Simulation summary

Calculations on C14H4S12 (space group P-1) with MACE-MPA-0 (machine-learned potential) (remark: doubtful: it includes the strain energy of another functional's geometry) yield a formation energy of 0.23 eV atom⁻¹.